DFT results

[r2SCAN meta-GGA] tetragonal B5N4P (I-4): lowest zone-center optical phonon frequency (negative if imaginary) = 513.2 1/cm, direction-averaged lattice contribution to the thermal conductivity at 300 K = 173.1 W m⁻¹ K⁻¹, κ_L (⊥ c, 300 K) = 169.8 W m⁻¹ K⁻¹, phonon thermal conductivity along the c-axis at 300 K = 179.6 W m⁻¹ K⁻¹, κ_l,avg (300 K, no isotope scattering) = 198.8 W m⁻¹ K⁻¹
[DFT (PBEsol)] tetragonal TaCuAl (P4/nmm): lowest zone-center optical phonon frequency (negative if imaginary) = 93.84 1/cm
[PET-OMat-S (machine-learned potential)] monoclinic Hg3S2Se (C2/c), with the lattice vectors of Pb3S2Se: lowest zone-center optical phonon frequency (negative if imaginary) = -32.61 1/cm
[r2SCAN meta-GGA] tetragonal Li3SbSe4 (I-42m), with the lattice vectors of Li3SbS4: lowest zone-center optical phonon frequency (negative if imaginary) = 41.84 1/cm, average high-frequency dielectric constant = 5.614, static refractive index n(0) averaged over directions = 2.369
[r2SCAN meta-GGA] In2Al3P2Sb3 (R3m): lowest zone-center optical phonon frequency (negative if imaginary) = 33.58 1/cm
[PET-OMat-S (machine-learned potential)] orthorhombic SnGe2 (Pnnm) (remark: doubtful: it relaxed to a cell whose proportions differ from the given one's by over 8%): lowest zone-center optical phonon frequency (negative if imaginary) = 19.88 1/cm
[r2SCAN meta-GGA] tetragonal ZnGa2SnAs4 (I-42m): lowest zone-center optical phonon frequency (negative if imaginary) = 73.44 1/cm
[HSE06+D3] rhombohedral CNH6F (R3m), (0001)-plane biaxial strain: +0.5%: lowest zone-center optical phonon frequency (negative if imaginary) = 127.1 1/cm